{"compound": "gaseous RuI⁺", "system": "cation of: ruthenium monoiodide", "method": "ωB97M-V//ωB97X-D3(BJ)", "multiplicity of the most stable spin state": 5}
{"compound": "gaseous Ru(Me-amd)3", "system": "Me-amd: N,N'-dimethylacetamidinato", "method": "ωB97M-V//PBE0-D3(BJ)", "multiplicity (2S + 1) of the ground state": 2}
{"compound": "gaseous Ni(dmap)2", "system": "dmap: 1-dimethylamino-2-propoxide", "method": "ωB97M-V//PBE0-D3(BJ)", "remark": "a ground state's spin is unsure", "multiplicity of the electronic ground state": 1}
{"compound": "gaseous MoBr2(CO)", "system": "name: dibromo(carbonyl)molybdenum", "method": "ωB97M-V//ωB97X-D3(BJ)", "multiplicity of the most stable spin state": 5}
{"compound": "gaseous V(OiPr)⁻", "system": "anion of: isopropoxovanadium", "method": "ωB97M-V//ωB97X-D3(BJ)", "multiplicity of the most stable spin state": 4}
{"compound": "gaseous NiOI⁺", "system": "rearranged, cation of: iodooxonickel", "method": "ωB97M-V//ωB97X-D3(BJ)", "remark": "spin-contaminated; lacks the spin-orbit correction", "multiplicity of the most stable spin state": 1}
{"compound": "gaseous WHF⁺", "system": "cation of: fluorohydridotungsten", "method": "ωB97M-V//ωB97X-D3(BJ)", "multiplicity of the most stable spin state": 4}
{"compound": "gaseous GaMe2(AsH3)⁻", "system": "anion of: (arsine)dimethylgallium", "method": "ωB97M-V//ωB97X-D3(BJ)", "multiplicity of the most stable spin state": 1}
{"compound": "gaseous NbCl3", "system": "name: niobium trichloride", "method": "ωB97M-V//ωB97X-D3(BJ)", "multiplicity of the most stable spin state": 3}
{"compound": "gaseous Mo(NHSi(NH2)3)Cl4", "method": "ωB97M-V//ωB97X-V", "lowest-energy spin multiplicity": 2}
{"compound": "gaseous SnI", "method": "ωB97M-V//PBE0-D3(BJ)", "remark": "spin-orbit coupling is treated only roughly", "multiplicity (2S + 1) of the ground state": 2}
{"compound": "gaseous HfFCl2⁻", "system": "anion of: dichlorofluorohafnium", "method": "ωB97M-V//ωB97X-D3(BJ)", "multiplicity of the most stable spin state": 1}
{"compound": "gaseous TeF⁻", "system": "anion of: tellurium monofluoride", "method": "ωB97M-V//ωB97X-D3(BJ)", "multiplicity of the most stable spin state": 1}
{"compound": "gaseous ZrBr2", "system": "name: zirconium dibromide", "method": "ωB97M-V//ωB97X-D3(BJ)", "multiplicity of the most stable spin state": 3}
{"compound": "gaseous Ga(MeCp)", "method": "ωB97M-V//PBE0-D3(BJ)", "multiplicity (2S + 1) of the ground state": 1}
{"compound": "gaseous Al(OH)2⁻", "system": "anion of: dihydroxoaluminium", "method": "ωB97M-V//ωB97X-D3(BJ)", "multiplicity of the most stable spin state": 1}
{"compound": "gaseous CoH(CO)4", "method": "ωB97M-V//PBE0-D3(BJ)", "multiplicity (2S + 1) of the ground state": 1}
{"compound": "gaseous LuCl", "system": "name: lutetium monochloride", "method": "ωB97M-V//ωB97X-D3(BJ)", "multiplicity of the most stable spin state": 1}
{"compound": "gaseous RuMeF2⁻", "system": "anion of: difluoro(methyl)ruthenium", "method": "ωB97M-V//ωB97X-D3(BJ)", "multiplicity of the most stable spin state": 3}
{"compound": "gaseous Nb(SH)", "system": "name: (sulfanyl)niobium", "method": "ωB97M-V//ωB97X-D3(BJ)", "multiplicity of the most stable spin state": 5}
{"compound": "gaseous NbCl3⁻", "system": "anion of: niobium trichloride", "method": "ωB97M-V//ωB97X-D3(BJ)", "multiplicity of the most stable spin state": 4}
{"compound": "gaseous RhF(CO)2", "system": "name: dicarbonylfluororhodium", "method": "ωB97M-V//ωB97X-D3(BJ)", "multiplicity of the most stable spin state": 1}
{"compound": "gaseous Sb(NMe2)2", "method": "ωB97M-V//PBE0-D3(BJ)", "multiplicity (2S + 1) of the ground state": 2}
{"compound": "gaseous FeOF", "system": "name: fluorooxoiron", "method": "ωB97M-V//ωB97X-D3(BJ)", "remark": "a ground state's spin is unsure", "multiplicity of the most stable spin state": 6}